hydroxylated monoclinic ZrO2(-111), with 4.5 bridging OH per nm², carrying the product of O-H* + RuO4 → O-RuO3(OH)*, reaction RuO3(OH)* + H2 → RuHO3* + H2O, surface cell area 1.33 nm², p = 10 Pa | transition-state theory on rev-vdW-DF2//r2SCAN+rVV10 (remark: not checked against measurements; with estimated vibrations) | log10 of the net rate per site in s⁻¹ at 150 °C, ignoring competing reactions: -9.5 | log10 of the net rate per site in s⁻¹ at 250 °C, ignoring competing reactions: -7.1 | log10 of the net rate per site in s⁻¹ at 350 °C, ignoring competing reactions: -5.5 | log10 of the net rate per site in s⁻¹ at 450 °C, ignoring competing reactions: -4.4
perovskite-type SrTiO3 in which lanthanum replaces 1 of the strontium atoms and aluminum replaces 1 of the titanium atoms in 4 formula units, lowest arrangement found, (110) film clamped to the lattice of SrRuO3, space group P1, pseudocubic axes a ≤ b | PBEsol on r2SCAN+rVV10 geometries (remark: not checked against measurements; for one orientation of the dopants; its symmetry isn't settled) | average titanium Born charge along a: 6.62 e | average Z*bb(Ti): 6.36 e | avg. Ti Born effective charge (BEC, cc component): 6.44 e | average aluminum Born charge along a: 3.86 e | average Z*bb(Al): 3.94 e | avg. Al Born effective charge (BEC, cc component): 3.99 e
gas-phase dissociative ionization e⁻ + CF3C≡CF → C3F3 + F⁺ + 2 e⁻, parent molecule: tetrafluoropropyne | PBE0-D3(BJ)//ωB97X-D3(BJ) | thermodynamic threshold energy at 0 K: 22.12 eV
the gas-phase dissociative electron attachment e⁻ + (SiMe2OMe)2O → CH3OSi(CH3)2OSi(CH3)2OCH2⁻ (rearranged) + H, parent molecule: 1,3-dimethoxytetramethyldisiloxane | B2GP-PLYP-D3(BJ)//ωB97X-D3(BJ) (remark: not checked against measurements) | thermodynamic threshold energy at 0 K: 2.62 eV
transition state of the gas-phase abstraction Ta((CH3)3CN)(N(CH3)2)3 + H → Ta(CH3C(CH2)(CH3)N)(N(CH3)2)3 + H2, on the doublet surface | ωB97X-D3(BJ) | length of the C-H bond being cleaved: 1.40 angstrom | bond order (Mayer) of the C–H bond undergoing cleavage: 0.43 | incipient H–H bond length: 0.93 angstrom | Mayer bond order (MBO) of the H–H bond being formed: 0.56
Mo(100) surface carrying 5.1 adsorbed nitrogen atoms per nm², with no termination before adsorption, 0.79 nm² surface cell | r2SCAN+rVV10 (remark: r2SCAN+rVV10's magnetism here may be an artefact) | nbb,broken per simulation cell: 0.0
Sn(NMe2)4 adsorbed on 4H-SiC(0001), with one H on each top Si atom, coverage 1.02 per nm², intact | r2SCAN+rVV10 | surface distortion energy: 0.00 eV | E(adsorbate in adsorbed geometry) − E(relaxed free adsorbate): 0.01 eV | E_int between the deformed adsorbate and surface: -0.52 eV | E_ads,nl (nonlocal dispersion part of the adsorption energy): -0.47 eV
hydrolytic cleavage of the silicon–oxygen bond of the SiO2 model compound Si(OSiH3)(OH)F-OSiH3 by H3O⁺ in aqueous acid, with 3 extra explicit water molecules and 1 M etchant, via an associative route | PBE0-D3(BJ)/SMD//B3LYP-D4 (remark: this method missed its lab check; the change with temperature is unreliable; probably too high, as the hydronium must stay beside the bond) | base-10 logarithm of the per-bond Eyring rate in s⁻¹ at 80 °C and an etchant concentration of 1 mol L⁻¹: -1.0 | base-10 logarithm of the per-bond Eyring rate in s⁻¹ at 160 °C and an etchant concentration of 1 mol L⁻¹: -0.6
a-InZnO (In:Zn = 5:1), hydroxyl's H at interstitial H (charge -1; with two electrons trapped on metals) | LAK on r2SCAN geometries (remark: such values missed their lab check, which had only other elements; a learned potential made the glass; most sites may ionize in a larger cell; most sites include a lasting rearrangement of the glass; most sites are probably less stable than at charge +1) | mean magnitude of the ²H quadrupolar coupling constant C_Q over 8 sites: 0.193 MHz | smallest absolute ²H quadrupole coupling constant C_Q among 8 sites: 0.106 MHz | ²H C_Q magnitude (max. of 8 sites): 0.280 MHz | 1σ width of the distribution of ²H quadrupolar coupling (C_Q) magnitudes over 8 sites: 0.059 MHz
(0001) face of alpha-phase Al2O3, hydroxylated to 5.1 terminally bound and 5.1 bridge-bonded OH per nm² | r2SCAN on r2SCAN+rVV10 geometries | out-of-plane electronic dielectric constant at the center of a thin slab: 3.1
one added water molecule (whole or as two hydroxyls) in amorphous In-Zn oxide (In:Zn = 2:1), at a site beside a void where it rests at charge 0 as two hydroxyls, with O bonded to In at 2.20 Å, In at 2.31 Å, In at 2.40 Å, and O bonded to Zn at 2.02 Å, In at 2.26 Å | HSE06 (relaxed in HSE06) (remark: a learned potential made the glass; not checked against measurements, and a related check on crystals missed; one site in one model) | relative energy of the two-OH form (intact molecule taken as zero): -0.28 eV
dissociative electron attachment to gas-phase SiH2(CF3) yielding H⁻ and SiH(CF3) | ωB97M-V//ωB97X-D3(BJ) (remark: not checked against measurements) | thermodynamic threshold energy at 0 K: 1.94 eV
Heusler AlHfCu2, (110) single crystal, transport along [1-10], fully diffuse surface scattering (p = 0) | r2SCAN + a Boltzmann size-effect model (remark: not checked against measurements; its bulk resistivity comes from a calculation that missed its lab check) | ρ_film (5 nm, 295 K): 26.4 micro-ohm cm | ρ_film (10 nm, 295 K): 19.7 micro-ohm cm | ρ_film (20 nm, 295 K): 16.1 micro-ohm cm
MFM capacitor at 0 V (ferroelectric: tetragonal P4mm KNbO3 (001), both electrodes: Ag (001)), 17 cation planes thick, ending in NbO2, fcc Ag strained to fit the film, abrupt single-domain model, polarity named as it started, at the interface that the polarization points toward | r2SCAN+rVV10 (remark: not checked against measurements; the film lost most of its polarization as it relaxed) | surface density of contacts between the film's O and the electrode's Ag: 12.7 per nm² | d_min(O_film–Ag_electrode): 2.47 angstrom | mean interfacial bond length between film O and electrode Ag: 2.47 angstrom | surface density of contacts between the film's Nb and the electrode's Ag: 25.4 per nm² | d_min(Nb_film–Ag_electrode): 3.36 angstrom | mean interfacial bond length between film Nb and electrode Ag: 3.36 angstrom
gas-phase reaction GeMe3(OEt) → GeHMe3 + MeCHO | PBE0-D3(BJ) (remark: not checked against measurements) | reaction enthalpy at 298 K: 107.4 kJ mol⁻¹ | ΔrS(298 K, 1 bar): 161 J/(mol K)
Si28B6P4O75 model of BPSG with three B and two P for every 14 Si, reaction Si-O + H2 → Si-H + H-O of one molecule with one Si-O bond, site selected as typical, Si–O distance 1.62 Å, first shell of 4 O for the attacked Si and 2 Si for the leaving O, Si–O–Si = 143° | PBE0-D3(BJ) on r2SCAN+rVV10 geometries (remark: the glass is a bond-switching model; a higher saddle may lie on the way) | calculated Eg (Γ point, TS): 7.35 eV
Ru (0001), bare, reaction Ru(tmm)(CO)3 → Ru(tmm)(CO)2* + CO* (Ru(tmm)(CO)3 = tricarbonyl(trimethylenemethane)ruthenium) at a full inhibitor layer of hexanethiol (bound by HexSH → C6H13S* + ½ H2; 5.7 per nm²), less one molecule per cell,, 1.57 nm² supercell | optB88-vdW//r2SCAN+rVV10 (remark: not checked against measurements; the inhibitors move aside, over an unknown barrier; the top may be a constrained point on the way into the layer) | TS energy relative to separated reactants: 0.64 eV | ΔETS = ETS(with inhibitor) − ETS(without inhibitor), best site on each surface: 3.79 eV
the gas-phase dissociative ionization e⁻ + CHF2CF2CHF2 → CHF2CF2CF2⁺ + H + 2 e⁻, parent molecule: 1,1,2,2,3,3-hexafluoropropane | ωB97M-V//ωB97X-D3(BJ) | thermodynamic threshold energy at 0 K: 13.12 eV
Ti-doped polar orthorhombic HfO2 (Pca2₁) with Ti on 6.25% of cation sites, (111) film, in-plane biaxial strain -1%, a single quasi-random Hf30Ti2O64 configuration | GGA-PBEsol (remark: not checked against measurements) | mean static relative permittivity at constant strain: 23.3 | static relative permittivity εr along the film normal at constant strain: 24.3 | average high-frequency dielectric constant ε∞: 5.30 | εaa(0) at fixed strain, a being the long axis: 21.0 | b-axis static k value at fixed strain: 25.9 | polar-axis (c) static dielectric constant, strain-clamped: 23.1
a-Si3N4 with 4.3 NH2/nm² and 4.3 NH/nm², pentakis(dimethylamido)tantalum adsorbed, 1.16 nm² supercell | transition-state theory on optB88-vdW//r2SCAN+rVV10 (remark: not checked against measurements; one patch of a glass that a learned potential made; the slab has a lower form) | Arrhenius parameter Ea of molecular desorption at 250 °C: 1.16 eV | decadic logarithm of the molecular desorption rate constant in s⁻¹ at 150 °C: 5.1 | decadic logarithm of the molecular desorption rate constant in s⁻¹ at 250 °C: 7.8 | decadic logarithm of the molecular desorption rate constant in s⁻¹ at 350 °C: 9.6 | decadic logarithm of the molecular desorption rate constant in s⁻¹ at 450 °C: 10.9
O-vacancy defect near the interface of an amorphous HfO2 film on amorphous InGa3Zn2O8, 1.0 Å into the amorphous HfO2 from interface 1, total charge 0, reaction: the O vacancy + H2 → 2 H on its cations | HSE (remark: one path at one site in one model; the H2 is bound to the site; an end point may not be fully relaxed; more than one step, with one saddle converged; not checked against measurements) | energy at the top of the minimum-energy path relative to the unreacted neutral site and isolated H2: 0.19 eV
2H-aluminum nitride, Si_N, M_tot = 1 μ_B at q = 0, M_tot = 0 μ_B at q = -1 | HSE (remark: such energies were too low in their lab check) | classical (Franck-Condon) emission energy for radiative electron capture at charge 0: 1.96 eV | vertical absorption energy for exciting an electron from the defect at charge -1 to the conduction band: 3.35 eV | vertical emission energy for radiative capture of a hole by the defect in charge state -1: 2.25 eV | vertical photoionization energy for hole emission from charge state 0: 3.63 eV
interfacial O in the Cu(111)/Ta-TaN(0001) coincidence interface (Ta-terminated TaN, WC structure type), one solute atom per 0.66 nm², with TaN strained -0.6% and -0.6% to fit a 4:3 surface-cell match at 30° rotation | r²SCAN (remark: not checked against measurements; an idealized interface, with no sites tried inside the TaN; the host has moments that may be an artifact; the conductor would break within itself first) | fracture-surface segregation energy of an interstitial solute relative to bulk Cu, solute on the Cu side (negative if bound): -1.88 eV
glassy InGaZnO4, O atom (bonded to 1 In, 1 Ga and 1 Zn; to 1 In, 1 Ga and 2 Zn without the defect; 2.31 Å from the defect) at interstitial H (charge -1; as a hydroxyl; nearest metals In at 2.5 Å, In at 2.5 Å, In at 2.6 Å, Zn at 2.9 Å and Ga at 3.1 Å) | r²SCAN (remark: such values missed their lab check; a learned potential made the glass; metals trap two of the electrons, and in HSE06 such forms are almost never as stable as charge +1; includes a lasting rearrangement of the glass) | nuclear quadrupole coupling constant C_Q of ¹⁷O: 4.65 MHz | EFG tensor asymmetry: 0.55
pristine NiAl (110) facet, surface Al atom (bonded to 6 Ni and 4 Al, and to C of the adsorbate; level with the adsorbate-free surface's top heavy atom; one of 2 alike) beside reacted CF2 (split into CF (on Al and Ni) and F (on Al)), coverage = 1.08/nm2 | PBEsol ΔSCF on r2SCAN+rVV10 geometries (remark: its lab check passed, but had no case like this; other products may be lower) | Al 2p3/2 CLS relative to the substrate component: 0.08 eV
In-Ga-Zn oxide (amorphous, 2:1:1 metal atomic ratio), In atom (with a share of the trapped electrons; neighbours O at 2.15, 2.19, 2.41, 2.41 and 2.47 Å; nearest metal In at 2.86 Å; 1.87 Å from the defect) at an O vacancy (charge 0; the missing O was bonded to 3 In and 1 Ga; nearest metals In at 1.5 Å, In at 1.9 Å, Ga at 2.4 Å, In at 2.8 Å and Zn at 3.2 Å) | HSE06 ΔSCF on r2SCAN geometries (remark: not checked against measurements; a learned potential made the glass; includes a lasting rearrangement of the glass) | core-electron binding energy shift ΔCEBE of In 3d from the In mean in the defect-free film: 0.05 eV
In-Ga-Zn oxide (amorphous, 5:1:6 metal atomic ratio), O atom (bonded to 1 In, 1 Ga and 1 Zn; 3.51 Å from the defect) at an O vacancy holding one H (charge +1; as H on metal; the missing O was bonded to 1 In, 1 Ga and 1 Zn; nearest metals Ga at 1.8 Å, In at 2.0 Å, Zn at 2.8 Å, In at 3.4 Å and Zn at 3.7 Å) | HSE06 on r2SCAN geometries (remark: such values missed their lab check; a learned potential made the glass) | nuclear quadrupole coupling constant C_Q of ¹⁷O: 4.38 MHz
aqueous oxidation of the Si-H bond of Si(OSiH3)3-H (a cluster model of silicon's native oxide) by H2O2, stepwise oxidation mechanism, 3 additional explicit waters, etchant concentration 1 mol/L | r2SCAN-D4/SMD//B3LYP-D4 (remark: this method missed its lab check; the change with temperature is unreliable) | base-10 logarithm of the per-bond Eyring rate in s⁻¹ at 80 °C and an etchant concentration of 1 mol L⁻¹: 0.8
TiI(ads) on Si-terminated TiSi2(111), C54 phase | rev-vdW-DF2 | q_Bader(ads): 0.69 e | work-function difference between the surface with and without the adsorbate, one adsorbate per 1.36 nm²: 0.32 eV | maximum harmonic vibrational wavenumber of the adsorbate: 309 cm⁻¹
isolated Mn atom on substrate-free 1T-TiS2 single layer with a cross-layer S vacancy pair on nearest-neighbour top and bottom sites | r2SCAN+rVV10 (remark: not checked against measurements; the empty opening is metastable) | cross-layer diffusion barrier starting at the landing site: 1.09 eV
NH3-induced splitting of Ge(OH)3-OGe(OH)3 (GeO2 model cluster) at its Ge–O bond under aqueous conditions, with 3 extra explicit water molecules and 1 M etchant, via an associative route | LC-ωPBE-D3(BJ)/SMD//B3LYP-D4 (remark: this method missed its lab check) | Δ‡G at 25 °C (greatest increase from the reactants or any preceding local minimum): 60.5 kJ mol⁻¹ | base-10 logarithm of the per-bond Eyring rate in s⁻¹ at 25 °C and an etchant concentration of 1 mol L⁻¹: 2.2
a-InZnO (In:Zn = 1:3), Zn atom (bonded to 4 O; 2.74 Å from the defect) at interstitial H (charge -1; as H on metal; nearest metals Zn at 1.6 Å, Zn at 1.7 Å, In at 2.7 Å, Zn at 2.7 Å and In at 2.8 Å) | LAK on r2SCAN geometries (remark: such values missed their lab check; a learned potential made the glass; usually not the lowest form at this charge; the sign means little, as η is near 1) | ⁶⁷Zn quadrupole coupling C_Q (eQV_zz/h): 27.1 MHz